DFT results

4H-silicon carbide, Be substituting for Si adjacent to Sc substituting for Si, 4H polytype, charge -2, spin 1/2, on the hexagonal site of Si and the quasi-cubic site of Si, about Cs symmetry, nucleus: Si with 4 C at 1.86 to 1.89 Å, 4.5 Å from the atom with the most spin, mean of 2 alike
functional: DD-PBE0 on HSE06 geometries
remark: the isotropic part lacks core polarization
isotropic HFCC of ²⁹Si: -8.11 MHz
²⁹Si anisotropic HFCC A_aniso (A∥ = A_iso + 2A_aniso): -1.75 MHz

diamond cubic Si (Fd-3m), interstitial Ti, charge 0, spin 1, about C3v symmetry, nucleus: Si with 4 Si at 2.34 to 2.35 Å, 4.52 Å from the atom with the most spin, mean of 6 alike
functional: DD-PBE0 on HSE06 geometries
remark: the ground state is unsure; the isotropic part lacks core polarization
isotropic HFCC of ²⁹Si: -7.21 MHz
²⁹Si anisotropic HFCC A_aniso (A∥ = A_iso + 2A_aniso): -0.14 MHz

beta-silicon nitride, antisite Si on the N sublattice adjacent to antisite Si on the N sublattice, charge -1, spin 1/2, on the N site with 3 Si at a mean 1.73 Å and the N site with 3 Si at a mean 1.73 Å, about C1 symmetry, nucleus: Si with 3 N at 1.73 Å and 1 Si at 2.19 Å, 3.81 Å from the atom with the most spin
functional: r2SCAN on HSE06 geometries
remark: this charge is never the stable one; the isotropic part lacks core polarization
isotropic HFCC of ²⁹Si: -38.4 MHz
²⁹Si anisotropic HFCC A_aniso (A∥ = A_iso + 2A_aniso): -1.84 MHz